Simulation summary

## ordered Mg0.2Hg0.6Zn0.2S (R3m)
HSE12s+SOC results
mean atomic volume: 23.8 Å^3/atom